DFT results

Formula  Space group  Case  Method  Result
C$_{13}$H$_{17}$F$_{2}$N$_{5}$O$_{2}$Pt  P$\bar{1}$, #2  -  rVV10  formation energy -0.30 eV atom⁻¹
C$_{2}$N$_{2}$Te$_{3}$  Pnma, #62  under 1 GPa pressure  rVV10  calculated E$_{g}$ 1.22 eV